Simulation summary

Crystal; Symmetry; System; Functional; Remark; Result
monoclinic HfO2; -; Hf-site Pd (Pd_Hf), charge -1, spin 1/2, about C1 symmetry, nucleus: Hf with 7 O at 1.99 to 2.30 Å, 3.92 Å from the atom with the most spin; r2SCAN on HSE06 geometries; "hardly checked against measurements for such a metal; the isotropic part lacks core polarization"; "¹⁷⁷Hf isotropic hyperfine parameter a_iso 8.47 MHz; dipolar ¹⁷⁷Hf hyperfine coupling constant T (A∥ = a_iso + 2T) 1.10 MHz"
amorphous Ga-Zn-O with Ga:Zn = 1:1; -; "13 non-hydroxyl O atoms (those within 4 Å of the defect) at interstitial H (charge -1; as a hydroxyl; nearest metals Zn at 2.2 Å, Zn at 2.5 Å, Ga at 2.7 Å, Ga at 2.8 Å and Ga at 3.0 Å)"; r²SCAN; "not checked against measurements; a learned potential made the glass; metals trap two of the electrons; without the cell's charged background, about 0.2 eV higher per unit of positive charge"; mean initial-state ΔEB(O 1s) relative to the same atoms with no defect -0.11 eV
beta-Ga2O3; C2/m, #12; Ge–N complex (Ge_Ga–N_O), minimum-energy configuration at every charge state; HSE; "the supercell may bias an open shell's anisotropy; not checked against measurements"; "biaxial strain coefficient of the formation energy ((001) plane, tensile strain positive) in charge state +1, Fermi energy at the valence-band maximum -55 meV/%; strain coefficient of the formation energy for uniaxial stress along [100], tension positive, charge state q = +1, EF = VBM -16 meV/%"
surface reaction Al(N(CH3)2)F2(ads) → Al(N(CH3)2)F(ads) + F(ads) on aluminum-terminated NiAl(100); -; -; harmonic transition-state theory on optB88-vdW//rev-vdW-DF2; the same calculation in rev-vdW-DF2 missed its lab check on barriers; "log10 of the forward rate constant in s⁻¹ at 200 °C 8.1; log10 of the forward rate constant in s⁻¹ at 300 °C 8.9; log10 of the forward rate constant in s⁻¹ at 400 °C 9.6; lg(k_rev/s⁻¹) at 300 °C, site-normalised, unit coverages 8.9; log₁₀ of the surface reaction probability per collision from the gas phase at 300 °C 0.0"
a-InGaZnO4 surface at a coverage of 6.9 OH/nm²; -; "band of the rock of CH3 bonded to N (mixed with the umbrella of CH3 bonded to Si; the highest in wavenumber of 4 such; one mode per cell) at the reacting site before the step O-H* + O-SiMe2(NMe2)* → (O)2SiMe2* + HNMe2 (earlier: SiMe2(NMe2)2 binds at O-H and loses NMe2 as HNMe2), A_cell = 1.2 nm²"; r2SCAN+rVV10; "not checked against measurements; one small patch, and a learned potential made the glass"; infrared intensity I⊥ (per cell, field perpendicular to the surface plane) 1.8 km/mol
α-Al2O3(0001) (hydroxylated, bridging OH: 15.3 nm⁻²); -; "band of the O-H stretch of OH bonded to two Al (the higher in wavenumber of 2 such; 3 modes per cell) at the reacting site before the step O-H* + SiPh(OMe)3 → O-SiPh(OMe)2* + MeOH, A_cell = 1.4 nm²"; r2SCAN+rVV10; -; "mean bond distance of the stretching bonds 0.957 Å; Cartesian force constant of the bonded pair projected onto the bond axis 51.1 eV/Å²"
polar orthorhombic (Pca21) ZrO2 with Nd on 6.25% of the cation sites and compensating vacancies on 1.56% of the O sites; -; (001) film at +2% biaxial strain, one quasi-random Zr30Nd2O63 cell, uniform polarization reversal with oxygen crossing the cation planes, through Pbcm; r2SCAN+rVV10; "this method missed its lab check; real films switch at far lower fields"; "intrinsic coercive field for forward switching, from the steepest slope of the energy path 14.0 MV/cm; intrinsic coercive field from max. dE/dP along the path, backward switching 13.5 MV/cm"
Al7BN8; Cm, #8; Al-site Ba (Ba_Al), chemically ordered alloy, 4b site, 4 N neighbors, mean bond length 1.90 Å; HSE; -; "shortest Ba–N separation, defect charge +3 2.41 Å; magnitude of the Ba displacement from its lattice site for defect charge +3 0.83 Å; shortest Ba–N separation, defect charge +2 2.41 Å; magnitude of the Ba displacement from its lattice site for defect charge +2 0.81 Å; shortest Ba–N separation, defect charge 0 2.33 Å; magnitude of the Ba displacement from its lattice site for defect charge 0 0.26 Å"
SiH3 adsorbed on Co/Si-terminated CoSi(100) precovered with 1.9 (EtCp) per nm²; -; 1.56 nm² cell; optB88-vdW//rev-vdW-DF2; the same calculation in rev-vdW-DF2 missed its lab check on clean surfaces; formation energy referenced to gas-phase SiH4 and H2 -1.17 eV
gaseous Y(NMe2)2(OH); -; name: bis(dimethylamido)(hydroxo)yttrium; ωB97M-V//ωB97X-D3(BJ); -; "positive-ion energy change on relaxing from the neutral's geometry -0.62 eV; anion relaxation energy (E_relaxed − E_neutral geometry) -0.20 eV"
amorphous In-Ga-Zn oxide (In:Ga:Zn = 10:1:1); -; "In atom (with a share of the trapped electrons; neighbours O at 2.12, 2.12, 2.23 and 2.23 Å; nearest metal In at 2.88 Å; 3.61 Å from the defect) at an O vacancy (charge 0; the missing O was bonded to 3 In; nearest metals In at 2.1 Å, In at 2.2 Å, In at 2.8 Å, In at 3.6 Å and In at 3.6 Å)"; HSE06 ΔSCF on r2SCAN geometries; "not checked against measurements; a learned potential made the glass; it may ionize in a larger cell; includes a lasting rearrangement of the glass"; indium 3d core-level binding energy minus its mean value in the film without defects -0.25 eV
SiH2I2* dissociation into SiHI2* and H* on Si-terminated TaSi2(10-12) with 6.5 preadsorbed I atoms per nm²; -; lateral cell area: 1.53 nm²; RPBE//rev-vdW-DF2; "the surface itself rearranges; an adsorbed state may be short-lived; it may split as it lands; the barrier may be far too high, as the path may not begin at the reactant's lowest pose; the search may have missed a lower arrangement of the layer; a lower path, on which other bonds change too, may exist; the reactant is unbound in this method, so this means little"; Ea from the adsorbed reactant 3.38 eV
amorphous In-Ga-O with In:Ga = 1:2; -; "O atom (of a hydroxyl; neighbours Ga at 1.86 Å (which has 5 O), In at 2.28 Å (5 O); H at 0.973 Å; 0.97 Å from the defect) at interstitial H (charge +1; as a hydroxyl; nearest metals Ga at 2.5 Å, In at 2.9 Å, In at 2.9 Å, Ga at 3.0 Å and Ga at 3.2 Å), broadening of 1 eV, energy axis shifted so the ZnO peak matches experiment"; LAK with a full core hole on r2SCAN geometries; "not checked against measurements; a learned potential made the glass; the structure isn't a minimum in HSE06"; "X-ray absorption cross-section σ at O K-edge peak 1 of 2 1.43 Mb; O K-edge XAS intensity at the top of peak 2 of 2 (as a cross section) 0.68 Mb"
heavily doped AlSb (F-43m) with 1.56% substitution of Sb by Ge ([Ge] = 2.7×10²⁰ cm⁻³); -; periodic impurity array (q = 0), undoped r2SCAN+rVV10 latt. params., w/o SOC; LAK on r2SCAN geometries; the same calculation in HSE06 missed its lab check; calculated doping-induced band gap change between the host-like band edges -0.023 eV
amorphous phase of In-Ga-Zn-O with 2:1:1 cation stoichiometry; -; "O atom (bonded to 3 In and 1 Zn; 3.01 Å from the defect) at interstitial H (charge -1; as H on metal; nearest metals In at 1.8 Å, In at 1.9 Å, Zn at 2.7 Å, Zn at 3.0 Å and In at 3.2 Å)"; HSE06 on r2SCAN geometries; "such values missed their lab check; a learned potential made the glass; usually not the lowest form at this charge"; ¹⁷O C_Q -2.76 MHz
Ge(111) with a single hydrogen atom chemisorbed on each first-layer germanium atom; -; etch step (*Ge)GeH2(OH) → *GeH + GeH(OH)(g) (GeH(OH) leaving), 1.25 nm² slab model; RPBE//r2SCAN+rVV10; r2SCAN+rVV10 missed its lab check on desorption; ΔEr (final state: separated products) 0.95 eV
an N dangling bond (backed by two Si) near the interface of Si3N4 on the polar faces of Al0.25Ga0.75N; -; 5.4 Å into the amorphous Si3N4 from interface 1, the metal face, (0001), of Al0.25Ga0.75N against Si3N4; HISS; "one site in one model; shallow levels aren't counted"; "q(EF = E_VBM), Al0.25Ga0.75N 1 e; stable defect charge state at EF = EC of Al0.25Ga0.75N -1 e"
the reaction Al(CH3)3* → Al(CH3)2* + CH3* on Al/Rh-terminated RhAl(110) precovered with 3.0 PF3 per nm²; -; 1.01 nm² cell; rev-vdW-DF2; "this method puts whole depositions too far uphill; a bond is so stretched that an adsorbate may be little more than its pieces; an adsorbed state may be short-lived"; surface reaction energy ΔE, each adsorbate in its own cell -0.42 eV
HfSiO4; I41/amd, #141; F–P complex (F_O–P_Si), charge +1, spin 1/2, about Cs symmetry, nucleus: Si with 4 O at 1.62 to 1.65 Å, 2.71 Å from the atom with the most spin; r2SCAN on HSE06 geometries; "this charge is never the stable one; the isotropic part lacks core polarization"; "Si-29 contact hyperfine constant 18.0 MHz; A_dip(²⁹Si) (A∥ = A_iso + 2A_dip) -0.92 MHz"
Si2N2O; Cmc21; sinoite structure, axes c < b < a, in shear on (001) along [010], other stresses relaxed; GGA-PBEsol; not checked against measurements; engineering shear strain at peak shear stress 21 %
TiN(111) capped by a complete NH layer at the positions of the next N layer; -; band of the skeletal bend at Mo bonded to Cl, N and two O (one mode per cell) at the reacting site after the step N-H* + MoO2Cl2 → N-MoO2Cl* + HCl, A_cell = 0.9 nm²; GGA-PBEsol; "not checked against measurements; an idealized termination; the product may have lower forms"; infrared intensity I⊥ (per cell, field perpendicular to the surface plane) 0.8 km/mol
wurtzite GaN with Mg on 4.17% of the cation sites and Sn on 4.17% of the cation sites; -; stress-free, one quasi-random Ga44Mg2Sn2N48 cell, uniform polarization reversal through the layered hexagonal structure; LDA; "the same calculation in r2SCAN+rVV10 missed its lab check; real films switch at far lower fields"; "intrinsic coercive field for forward switching, from the steepest slope of the energy path 38.9 MV/cm; intrinsic coercive field from max. dE/dP along the path, backward switching 38.6 MV/cm"
h-BN; P63/mmc; C on N's site next to O on N's site, at the measured lattice, charge +1, spin 1/2, about Cs symmetry, nucleus: B with 2 N at 1.43 Å and 1 C at 1.52 Å, 1.52 Å from the atom with the most spin; DD-PBE0 on HSE06 geometries; -; "¹¹B isotropic HFCC -19.1 MHz; ¹¹B anisotropic hyperfine constant b (A∥ = a + 2b) -1.71 MHz; ¹¹B nuclear quadrupole coupling eQV_zz/h 4.12 MHz; integrated spin magnetization in the atom's Voronoi volume 0.025 electrons"
amorphous phase of In-Ga-Zn-O with 1:1:2 cation stoichiometry; -; "Zn atom (neighbours O at 2.02, 2.07, 2.09, 2.09 and 2.31 Å; nearest metal Zn at 2.79 Å), non-defective cell, melt-quench realization 8"; r²SCAN; "not checked against measurements; a learned potential made the glass"; Zn 1s binding energy shift in the initial-state approximation, relative to the Zn mean in the pristine film 0.14 eV
β-Si3N4(0001) surface with 6.0 NH2 groups and 6.0 NH groups per nm²; -; etch step (*N)2(*NH)Si(CH3) + HCl(g) → (*N)2(*NH)SiCl + CH4(g) (HCl replacing CH3), 1.50 nm² slab model; HSE06-D3(BJ)//r2SCAN+rVV10 with a CCSD(T) cluster correction; "not checked against measurements; a proton is already shared or passed in the adsorbed state"; E_ads of the reactant (negative if bound) -0.86 eV
amorphous In-Zn oxide (In:Zn = 5:1); -; "O atom (bonded to 2 In and 2 Zn; 3.74 Å from the defect) at interstitial H (charge +1; as a hydroxyl; nearest metals Zn at 2.4 Å, In at 2.6 Å, In at 2.7 Å, In at 2.8 Å and Zn at 2.8 Å)"; LAK on r2SCAN geometries; "such values missed their lab check; a learned potential made the glass"; ¹⁷O C_Q -2.88 MHz
amorphous Ga-Zn-O with Ga:Zn = 5:1; -; "Ga atom (bonded to 4 O; 3.45 Å from the defect) at an O vacancy holding two H (charge 0; as two H on metals; the missing O was bonded to 3 Ga; nearest metals Ga at 1.7 Å, Ga at 1.9 Å, Ga at 2.1 Å, Zn at 2.9 Å and Ga at 3.0 Å)"; r²SCAN; "not checked against measurements; a learned potential made the glass; with the core hole its sign may differ"; "Ga 1s binding energy shift in the initial-state approximation, relative to the Ga mean in the pristine film 0.37 eV; initial-state Ga 1s core-level binding energy shift relative to the same atom in the defect-free structure -0.15 eV"
InMe3 adsorbed on GaN(10-10), with one F on each top Ga and one H on each top N; -; coverage 1.01 per nm², reacted: split into InC2H6F (with F from the surface, on F) and CH3 (on Ga), 1 In-C bond opened; RPBE-D3//r2SCAN+rVV10; "not checked against measurements; other products may be lower"; reaction energy for chemisorption from the gas, with reaction at the surface (negative = exothermic) -1.49 eV
adsorbed Al(C5H7O2)(CH3) on the mixed Al–Ru-terminated (110) facet of RuAl; -; acac: acetylacetonate; optB88-vdW//rev-vdW-DF2; the same calculation in rev-vdW-DF2 missed its lab check; energy of formation from Al(s), CH4(g), H2O(g) and H2(g) 1.67 eV
reaction Cu(hfac)(vtms)* → Cu(CF3C(O)CC(CF3)O)(vtms)* + H* on Al-terminated θ-CuAl2(001) precovered with 1.6 hfac per nm²; -; 1.83 nm² cell, hfac: hexafluoroacetylacetonate, vtms: vinyltrimethylsilane, SiC5H12; RPBE//rev-vdW-DF2; "the surface itself rearranges; the layer rearranges into a higher form than its reference, and a lower one may exist"; transition-state energy relative to the gas-phase reactant 3.18 eV
amorphous In-Ga-O with In:Ga = 3:1; -; "In atom (bonded to 5 O; 3.64 Å from the defect) at interstitial H (charge +1; as a hydroxyl; nearest metals Ga at 2.2 Å, In at 2.6 Å, In at 2.6 Å, In at 2.7 Å and In at 2.7 Å)"; LAK on r2SCAN geometries; "such values missed their lab check, which had only other elements; a learned potential made the glass"; ¹¹⁵In NMR quadrupolar coupling parameter C_Q 137 MHz
amorphous GeO2; -; one H2O molecule, at one cell's bottleneck, in a ring of 9 Ge and 9 O atoms, centred 2.26 Å from the nearest atom of the undisturbed glass, closest contact H to O 1.86 Å, at the transition state; r2SCAN+rVV10; "a learned potential made the glass; a lower path may be missing"; "7th highest harmonic frequency from the guest-only partial Hessian 260 cm⁻¹; 8th highest harmonic frequency from the guest-only partial Hessian 220 cm⁻¹"